Calculated properties

Compound & Space group & Theory & Enthalpy of formation [eV/atom] \\
\hline
Al5BAs6 & P3m1 & DFT (r2SCAN) & -0.4 \\
GdIn3Ga6Al & R-3c & PBE+U & 0.0 \\